α-cristobalite SiO2(101) slab terminated by 4.9 single Si–OH groups per nm² of surface, etch step (*O)3SiF + HF(g) + iPrOH(g) → (*O)2SiF2 + *OH + CH3(CH(CH3)(OH))(g) (HF breaking the Si-O back bond, with iPrOH as the proton's relay), cell area 1.63 nm²
functional: r²SCAN+rVV10
Si-F distance at the transition state (a bond that the reaction forms): 1.73 Å
O-H distance at the transition state (a bond that the reaction forms, shorter of two): 0.99 Å
O-H distance at the transition state (a bond that the reaction forms, longer of two): 1.65 Å
scissile F–H bond length in the transition structure: 1.66 Å
scissile O–H bond length in the transition structure: 1.03 Å
scissile Si–O bond length in the transition structure: 1.79 Å